With r2SCAN, we obtain for the (1 1 0) surface plane of lithium orthotantalate (Li3TaO4) [Pmn21] (terminated by Li over O and Li) a surface energy of 0.6 J/m2.

Calculations on the (1 0 0) surface plane of Ca2Al(SO4)2ClF2·4H2O [I4/m] (terminated by 2 H (out of O2H2) over O, 2 O (out of O2H2) and 2 H) with r2SCAN yield a surface energy of 0.3 J/m2.